Computed values

[r2SCAN+rVV10] bare Ir(111), band of the Ir-C stretch of CH2 bonded to C and Ir (2 modes per cell) at the reacting site after the step ZnEt* → Zn* + Et* (earlier: ZnEt2 dissociates at its bond to Et), 1.0 nm² cell (remark: noisy force constants; the product may have lower forms): longitudinal interatomic force constant (Cartesian IFC) of the bond = 6.3 eV/Å²
[r2SCAN+rVV10] a-InGaZnO4 surface at a coverage of 6.9 OH/nm², band of the O-H stretch of weakly hydrogen-bonded OH bonded to two Zn (one mode per cell) at the reacting site after the step O-AlCl2* + H2O → O-AlCl(OH)* + HCl (earlier: AlCl3 monomer binds at O-H and loses Cl as HCl), A_cell = 1.2 nm² (remark: one small patch, and a learned potential made the glass; noisy force constants; the product may have lower forms): longitudinal interatomic force constant (Cartesian IFC) of the bond = 47.9 eV/Å²